β-Si3N4(0001) with 6.0 NH2 and 6.0 NH per nm², surface N atom (bonded to Si, and to W of the adsorbate; accepting an H bond from N; level with the adsorbate-free surface's top heavy atom) beside the adsorbed product of the step N-WF5* + NH3 → N-WF4(NH2)* + HF (earlier: WF6 binds at N-H and loses F as HF), coverage 0.67 per nm²
functional: PBEsol ΔSCF on r2SCAN+rVV10 geometries
remark: its lab check passed, but had no case like this; the product may have lower forms
N 1s BE (vs. E$_{vac}$ of the adsorbate-free surface, one-point calibration to experiment): 400.71 eV
nitrogen 1s core-electron binding energy shift (ΔCEBE) from the same level in the substrate: 0.16 eV